{"formula": "CaMnTc2O6 (calcium manganese technetium oxide)", "sg": "R3", "case": "compare: mixture", "xc": "LDA against the same mixture relaxed again", "LDA decomposition energy (compound minus competing-phase mixture) [meV atom⁻¹]": 144}
{"formula": "Mn2Na3O8Si2", "sg": "P1", "xc": "GGA-PBE", "formation energy per atom [eV atom⁻¹]": -2.1}